Simulation summary

(111) face of TiN with a complete fluorine adlayer in the bulk-continuation nitrogen sites, Mo(CO)6 adsorbed, 0.93 nm² cell by r²SCAN+rVV10 -> closest O···F contact, O of the molecule to F of the surface 2.90 angstrom, net charge of the adsorbed molecule by Bader charge analysis 0.01 e